DFT results

Formula & Symmetry & Case & expt. & Theory & Remark & Result \\
\hline
NiPdSi2 & P21/m & - & - & PET-OMat-S (machine-learned potential) & without LO-TO splitting & highest zone-center phonon frequency 374 cm⁻¹ \\
Au7Ag & Fm-3m & neutral Au vacancy (V_Au) (next to 12 Au), 32-atom cell, Ag-rich & - & DFT-PBE & - & formation energy 0.5 eV \\
ordered HfGe0.5Si0.5O4 & I-4 & N on the O site (N_O) (next to 1 Ge), 12.5% N & - & HSE06@PBE & - & theoretical gap between filled and empty levels 2.818 eV; net spin moment of the cell 1 μB; largest spin moment on one atom 0.278 μB \\
VPtNi & C2/c & (001) surface, 6.4 Å film & - & AM05 & - & work function 5.0 eV \\
HfSe2 & - & nanosheet & - & DFT-PBEsol & - & ionization potential 5.5 eV \\
WNbSe2Te2 & P-6m2 & In on the W site (In_W), 1 in 4 & - & PBE+D3(BJ) & - & density of states within about 0.4 eV of the Fermi level 0.630 states/eV per atom \\
SnTiS3Se & P3m1 & neutral Sn-on-Se antisite (Sn_Se), 24-atom cell & - & DFT-HSE06 & doubtful & net spin moment of the cell 2 μB; largest spin moment on one atom 0.645 μB \\
GaAlN2 & P3m1 & - & - & DFT-PBE & doubtful: it includes the strain energy of another functional's geometry & formation energy -0.8 eV per atom \\
VKSe2(001) surface & C2/c & 5.2 Å film & - & DFT-PBEsol & - & theoretical smallest direct gap 0.229 eV \\
ZnMnTe2 & P-4m2 & neutral Mn-on-Zn antisite (Mn_Zn), 32-atom cell, from the pure elements & - & PET-OMat-S+D3(BJ) (machine-learned potential) & - & formation energy 0.8 eV \\
ordered Sc0.25In0.75N & Pm-3m & neutral H in an interstitial position (H_i), 32-atom cell, from the pure elements & - & PET-OMat-S (machine-learned potential) & - & formation energy 0.8 eV \\
ordered Ga0.75Al0.25P0.75As0.25(010) surface & Cm & 9.8 Å film & - & DFT-PBE & - & mean distance to the nearest neighbour 2.375 Å; distance between the film's outermost nuclei 8.521 Å; shortest distance between two atoms 2.333 Å \\
B2 CoFe & Pm-3m & - & ordered moment 3 μB (CuZn type, for Fe, ordered state) & DFT-PBEsol & - & density of states within about 0.4 eV of the Fermi level 0.716 states/eV per atom; spin polarisation near the Fermi level -54.95 %; largest spin moment on one atom 2.736 μB \\
LiOH & P4/nmm & - & - & HSE06+D4 & - & theoretical smallest direct gap 6.216 eV \\
Ag3LiO2 & Ibam & neutral Ag vacancy (V_Ag) (8-fold site), 24-atom cell & - & PBEsol+D3 & doubtful & net spin moment of the cell 0.057 μB; largest spin moment on one atom 0.008 μB \\
TaTlS3(010) surface & Pnma & 6.9 Å film & - & DFT-r2SCAN & - & surface energy 0.2 J/m² \\